Computed values

cubic boron monophosphide, Cu dopant on a B site, net charge -2 e; HSE06 (remark: from a small supercell, whose images affect the defect strongly); d(Cu–P) for the 4 closest P atoms: 2.11 Å; harmonic copper–phosphorus stretch constant for the 4 closest phosphorus atoms: 10.9 eV/Å²